First-principles data

| Crystal | Space group | Case | Theory | Remark | Lowest q = 0 optical phonon frequency ν_opt (minus sign if imaginary) [1/cm] |
|---|---|---|---|---|---|
| alpha-cobalt | P6₃/mmc | +3.6% (0001) biaxial strain, out-of-plane dimension fixed | SevenNet-0 (machine-learned potential) | - | 121.6 |
| fluorite-type lutetium dihydride | Fm-3m | -3% (001) biaxial strain | r²SCAN | doubtful | 990.0 |
| gallium aluminum antimonide (GaAlSb₂) | R3m | +2% (0001) biaxial strain | PET-MAD-S 1.6 (machine-learned potential) | - | 46.67 |
| scandium indium gallium oxide (ScInGa₂O₆) | Cm | - | SevenNet-0+D3(BJ) (machine-learned potential) | - | 71.67 |